[PBEsol on HSE06 geometries] 4H-silicon carbide, nearest-neighbor Ga_Si–Mg_Si pair, 4H polytype, charge 0, spin 3/2, on the hexagonal site of Si and the quasi-cubic site of Si, about Cs symmetry, nucleus: Si with 4 C at 1.86 to 1.88 Å, 3.89 Å from the atom with the most spin, mean of 2 alike (remark: the isotropic part lacks core polarization): Fermi-contact hyperfine coupling a for silicon-29 = 5.67 MHz, anisotropic ²⁹Si hyperfine constant b (A∥ = a + 2b) = -0.25 MHz